{"compound": "CaSrCs₂I₂Br₄", "space_group": "No. 139", "method": "LDA+U", "me* [m₀]": 0.32}
{"compound": "MgGa2TeSe3", "space_group": "P1", "method": "MS1", "me* [m₀]": 0.21}
{"compound": "Pb₃MgS₂Se₂", "space_group": "No. 166", "method": "PBEsol", "remark": "doubtful: the gap is so narrow that the bands may be inverted", "me* [m₀]": 0.24}
{"compound": "PtNa₂F₆", "space_group": "No. 225", "method": "vdW-DF2", "me* [m₀]": 1.48}